Calculated properties

1. TaSrO₂N [No. 31]: r2SCAN ΔH_f -2.68 eV per atom